Simulation summary

## Co5Pt2Cu in P3m1
PBE results
density of electronic states g(E) within roughly 0.2 eV on either side of the Fermi level: 0.881 states/eV per atom
spin polarization ratio near the Fermi energy: -62.04 %
maximum site-projected spin moment: 1.860 μB

## antiperovskite MgCNi3
r2SCAN results
density of electronic states g(E) within roughly 0.2 eV on either side of the Fermi level: 0.845 states/eV per atom

## Ti4PtPd3Si8 in Pm, applied [010]–[001] shear of +3.6%
PBE results
density of electronic states g(E) within roughly 0.4 eV on either side of the Fermi level: 0.489 states/eV per atom
strain energy per atom: 3.585 meV/atom
shear stress τ: 2.127 GPa

## WMoO6, sheet, -1.2% uniaxial strain along a shortest lattice vector
PBEsol results
remark: doubtful
electron affinity: 6.87 eV

## ordered CdS0.75Se0.25 in P3m1, biaxially strained by -1% in the (0001) plane
B3LYP results
theoretical band gap: 1.86 eV

## SrBaZr2O6 in P4/mmm, +6.75% shear strain between [001] and [100]
rigid-ion Morse (force field) results
strain energy per atom: 15.79 meV/atom
shear stress τ: 5.178 GPa

## PrBi2O4Br in P4/mmm, on the lattice of PrBi2O4I
r2SCAN results
theoretical band gap: 0.00 eV

## Co2AgCu in P2/m, +2.25% (001) biaxial strain, out-of-plane dimension fixed
PBEsol results
magnetic moment per atom: 0.84 μB per atom

## BiLuO3 in P3m1
PBE results
static dielectric constant: 49.9

## Ge2SnN4 in Pm
r2SCAN results
electron effective mass m*: 0.20 mₑ

## Sn4S3SeTe4 in P3m1
rev-vdW-DF2 results
mean atomic volume: 27.4 A^3/atom

## W6Cr7 in R-3m
PBE results
mean atomic volume: 13.7 A^3/atom

## BST50 (BaSrTi2O6) in Amm2, biaxially strained by +1% in the (010) plane
PBEsol results
cell length a: 7.925 angstrom
b: 5.561 angstrom
c: 5.657 angstrom
calculated density: 5.551 g/cc
mean distance to the closest neighbouring atom: 2.064 angstrom
min. Ti–1NN distance: 1.872 angstrom

## delta-titanium nitride, [110] axis strained uniaxially by -0.75%
MEAM (force field) results
strain energy per atom: 0.724 meV/atom
axial stress under uniaxial loading (tensile positive): -3.268 GPa

## Cd5Ga3 in Pmmm
PET-MAD-S 1.6 (machine-learned potential) results
mean atomic volume: 20.5 A^3/atom

## nickel oxide (NiO) in R-3m
LDA+U results
maximum site-projected spin moment: 1.709 μB
expt.: ordered moment = 1.8 μB (NaCl type, rhombohedrally distorted, for Ni)